Calculated properties

crystal & symmetry & system & method & substitution energy E$_{sub}$ [eV] \\
\hline
HfS$_3$SeSn & Imm2, orthorhombic & Br$_{S}$ defect (site 1 of 3), substitution level 1/12 & PET-OMat-S (machine-learned potential) & -0.80 \\